Within r²SCAN+rVV10, an isolated TiO<sub>2</sub>(100) slab of 6 cation layers cleaved from bulk anatase (I41/amd) (unpassivated) (remark: not checked against measurements) is found to have a surface stress along the 3.77 Å cell edge (tensile positive) of 2.20 N/m, a transverse surface stress (90° to the 3.77 Å cell axis, tensile > 0) of 0.83 N/m and a magnitude of the surface shear stress along the 3.77 Å cell edge of 0.00 N/m.